clean Ir(111), Ir atom (bonded to 5 C, and to 3 Ir of the surface) of intact adsorbed (1,5-cyclooctadiene)(ethylcyclopentadienyl)iridium, coverage = 0.63/nm2 by PBEsol ΔSCF on r²SCAN+rVV10 geometries (remark: not checked against measurements; partly dissociated, with a bond stretched by over 18%; less sure for a transition metal in a compound) -> core-level Ir 4f7/2 binding-energy shift (relative to Ir bonded to 9 C in gaseous Ir(EtCp)(cod), after adding the adsorbate-free surface's work function) -0.07 eV